double-layer WSSe with AbA BcB stacking order and Se-terminated outer surfaces (planes Se, W, S, S, W, Se), site letters run upward through the stack, cations lowercase and anions uppercase / r2SCAN+rVV10 (remark: not checked against measurements) / net number of electrons transferred per unit area from the lower layer to the upper layer: 1.98 ×10¹² cm⁻²
polar AbA BcB configuration of parallel bilayer WSe2, under 8 GPa of vertical compressive stress, atomic planes lettered upward, capitals mark anions / r2SCAN+rVV10 (remark: not checked against measurements) / net number of electrons transferred per unit area from the lower layer to the upper layer: 4.82 ×10¹² cm⁻²